Computed values

[PET-OMat-S (machine-learned potential)] Cu3SbTe2S2 (P1): excess enthalpy over a mechanical mixture of I-42m Cu3SbS4 and I-42m Cu3SbTe4 = 13.56 meV atom⁻¹